compound & case & theory & remark & ¹¹⁵In isotropic hyperfine coupling constant [MHz] & ¹¹⁵In A-tensor principal value (smallest by absolute value) [MHz] & middle eigenvalue of the In-115 hyperfine matrix (ordered by magnitude) [MHz] & principal hyperfine parameter A$_{ii}$ of ¹¹⁵In (largest in magnitude) [MHz] \\
\hline
underdense amorphous InGaZnO$_{4}$ of density 5.53 g/cm³ & In atom (neighbours O at 2.09, 2.12, 2.13, 2.16 and 2.26 Å; H at 2.34 Å; nearest metal Ga at 3.02 Å; 2.34 Å from the defect) at an O vacancy holding one H (charge 0; as H on metal; the missing O was bonded to 2 In, 1 Ga and 1 Zn; nearest metals Ga at 1.8 Å, In at 2.0 Å, In at 2.5 Å, Zn at 2.6 Å and In at 3.2 Å) & DFT (r2SCAN) & not checked against measurements; a learned potential made the glass; this method's Ga and In couplings were 30 to 70% too small in two measured radicals; the isotropic part lacks core polarization; this form is never the stable one in HSE06 & 78.5 & 73.8 & 74.0 & 87.6 \\